Computed values

Task: estimate the DFT-r2SCAN result for interstitial hydrogen in amorphous indium gallium oxide (In:Ga = 3:1) (remark: a learned potential made the glass; not checked against measurements; leaves out levels buried in the valence band; some of its traps are shallow in r2SCAN, and may ionise in a larger cell).
Answer: standard deviation over sites of the filled Kohn-Sham defect level (charge -1, as a hydroxyl beside two trapped electrons) 0.29 eV

Q: What does HSE06 (relaxed in HSE06) give for missing oxygen atom in a low-density amorphous InGaZnO4 network of 4.75 g/cm³ (remark: a learned potential made the glass; probably too shallow; leaves out levels buried in the valence band)?
A: The standard deviation over sites of the occupied Kohn-Sham defect level, charge 0 is 0.39 eV.